DFT results

GGA-PBEsol predicts that monoclinic Sn7GeSi6C2 (space group Pm, no. 6) has a density of states within about 0.4 eV of the Fermi level of 0.148 states/eV per atom and an energy of mixing from Ge4Si3C and Sn4Si3C in the R3m structure of -1.971 meV/atom.
r2SCAN+SOC predicts that rhombohedral Pt2CuZn intermetallic (space group R-3m, no. 166) has a density of states within about 0.4 eV of the Fermi level of 0.462 states/eV per atom.
r²SCAN predicts that HfZrMoIr (space group F-43m) has a density of states within about 0.4 eV of the Fermi level of 0.754 states/eV per atom.
GGA-PBEsol predicts that a substitutional Zr impurity at the Hf site (Zr_{Hf}) in rhombohedral Hf2AsP (space group R-3m, no. 166) (1 in 32) has a density of states within about 0.4 eV of the Fermi level of 0.397 states/eV per atom.
TASK predicts that a neutral Cu-site vacancy (V_{Cu}) in cubic AuCu4In intermetallic (space group F-43m, no. 216) (24-atom cell) has a density of states within about 0.4 eV of the Fermi level of 0.297 states/eV per atom.
optPBE-vdW gives tetragonal Mg2TaPd9 intermetallic (space group P4/mmm, no. 123) a density of states within about 0.4 eV of the Fermi level of 0.702 states/eV per atom.
LDA gives a neutral As-site vacancy (V_{As}) (site 3 of 3) in tetragonal Ca2Cu3NiAs4 (calcium copper nickel arsenide) (space group P-4m2, no. 115) (30-atom cell) a density of states within about 0.4 eV of the Fermi level of 0.452 states/eV per atom.
r2SCAN+SOC gives P substituting for Te (site 1 of 2) in Y8BTe4Se3 (space group R-3m) (1 in 8) a density of states within about 0.4 eV of the Fermi level of 0.324 states/eV per atom.
r2SCAN+rVV10 predicts that a substitutional Rh impurity at the Co site (Rh_{Co}) in delafossite CoPdO2 (1 in 7) has a density of states within about 0.4 eV of the Fermi level of 0.178 states/eV per atom.
GGA-PBEsol predicts that ZrTi2PdSi4 (space group Pm) has a density of states within about 0.4 eV of the Fermi level of 0.475 states/eV per atom.
HSE06+D3(BJ) predicts that TaNiTe2 (space group Pmna) has a density of states within about 0.4 eV of the Fermi level of 0.327 states/eV per atom.
GGA-PBEsol gives tetragonal CuCa3N2O (space group P4/mmm, no. 123) a density of states within about 0.4 eV of the Fermi level of 0.442 states/eV per atom.